[HSEsol] La2IrPd [P4/mmm, tetragonal], (1 1 0) surface plane, t_film = 10.1 Å: density of states within about 0.2 eV of the Fermi level = 0.515 states/eV per atom
[N12] Ti2RhCo5 [I4/mmm], neutral Rh vacancy, 32-atom cell, from the pure elements (remark: doubtful: it includes the strain energy of another functional's geometry): defect formation energy = 2.63 eV
[HSE06] SrAg5In, (100) thin film, thickness of about 7 Å, with substitution of the outermost Ag by Au: work function = 4.19 eV
[r2SCAN] Sc4As3Te [P63/mmc, hexagonal], Pb atom occupying an As lattice site (site 1 of 2), substitution level 1/18: substitution energy = 2.73 eV